Calculated properties

When F₆InMnV in P3̄1c, #163 is calculated with MS-B86bl (remark: doubtful: it includes the strain energy of another functional's geometry), the configurational energy (P312 ordering taken as zero) is -0.197 meV per atom.
When IrO₆RhSr in P3̄1m, #162 is calculated with DFT-LDA (remark: doubtful: it includes the strain energy of another functional's geometry), the configurational energy (P312 ordering taken as zero) is 18.42 meV per atom.
We ran BEEF-vdW on LaO₆PtSb in P3̄1m, #162 and found that its configurational energy (P312 ordering taken as zero) is 48.40 meV per atom.
We ran AM05 on RbCaSbBr6 in P-31c and found that its configurational energy (P312 ordering taken as zero) is -0.381 meV per atom.
We ran DFT-LDA on YZrSbO6 in P-31m (remark: doubtful: it includes the strain energy of another functional's geometry) and found that its configurational energy (P312 ordering taken as zero) is 9.057 meV per atom.
We ran LAK on LaO₆SbSn in P3̄1c, #163 (remark: doubtful: it includes the strain energy of another functional's geometry) and found that its configurational energy (P312 ordering taken as zero) is -0.127 meV per atom.